When neutral V_K in K2TiRuO6 (potassium titanium ruthenium oxide) [Fm-3m, #225] (simulation box of 40 atoms) is calculated with r²SCAN, the average outward displacement of the defect's nearest neighbors is -0.001 Å and the maximum host-atom displacement Δr_max is 0.041 Å.
When neutral V_O (site 4 of 4) in Co2P2O7 [P21/c, #14] (simulation box of 44 atoms) is calculated with HSE06 (remark: not the ground state), the average outward displacement of the defect's nearest neighbors is -0.215 Å and the maximum host-atom displacement Δr_max is 0.249 Å.